Calculations on MnFe2Ge3 [Cmmm] with r²SCAN yield a nearest-neighbour spacing d(Fe–Fe) of 2.47 angstrom, a shortest Mn–Ge distance of 2.47 angstrom and a shortest Fe–Ge distance of 2.50 angstrom.
Calculations on Y2IrPdSi4 [Amm2, No. 38] with r²SCAN yield a shortest Ir–Si distance of 2.33 angstrom, a shortest Pd–Si distance of 2.36 angstrom, a shortest Y–Si distance of 3.08 angstrom and a shortest Y–Pd distance of 3.14 angstrom.
Calculations on NbMnNi6 [P4/mmm, No. 123] with r²SCAN yield a shortest Mn–Ni distance of 2.53 angstrom, a nearest-neighbour spacing d(Ni–Ni) of 2.53 angstrom and a shortest Nb–Ni distance of 2.55 angstrom.
With r2SCAN+rVV10, we obtain for Cs3AtO4 [Imm2] a shortest At–O distance of 1.94 angstrom and a shortest Cs–O distance of 2.72 angstrom.
With r2SCAN+rVV10, we obtain for RuOF2 [Pca21] a shortest Ru–F distance of 1.83 angstrom and a shortest Ru–O distance of 1.93 angstrom.
Calculations on Zr5TiIn6 [Immm, No. 71] with r²SCAN yield a shortest Zr–Ti distance of 3.07 angstrom, a shortest Zr–In distance of 3.08 angstrom, a nearest-neighbour spacing d(In–In) of 3.10 angstrom and a nearest-neighbour spacing d(Zr–Zr) of 3.11 angstrom.
Calculations on K2MgO2 [Ibam, No. 72] with r²SCAN yield a shortest Mg–O distance of 1.99 angstrom and a shortest K–O distance of 2.63 angstrom.
With r²SCAN, we obtain for ScZn2In [P4/mmm] a shortest Sc–Zn distance of 2.95 angstrom and a shortest Zn–In distance of 2.95 angstrom.